DFT results

According to transition-state theory on optB88-vdW//r2SCAN+rVV10, the reaction Ru(C6H6)(chd) → Ru(C6H6)* + chd (Ru(C6H6)(chd) = (benzene)(1,3-cyclohexadiene)ruthenium) at a full inhibitor layer of acetic acid (bound by AcOH + OH* → C2H3O2* + H2O; 3.4 per nm²) on non-crystalline SiO$_2$ with 4.1 surface OH groups per square nanometer (1.45 nm² surface unit cell, gas-phase pressure of 10 Pa) (remark: not checked against measurements; from a constrained structure, not a true saddle; one patch of a glass that a learned potential made; the constraint may raise the top; the products lie above the transition state; the separated products may be too high; the slab has a lower form; with estimated vibrations) has a log10 of net reaction events per site per second at 150 °C, disregarding competing reactions of -24.4, a log10 of net reaction events per site per second at 250 °C, disregarding competing reactions of -19.6 and a log10 of net reaction events per site per second at 350 °C, disregarding competing reactions of -16.6.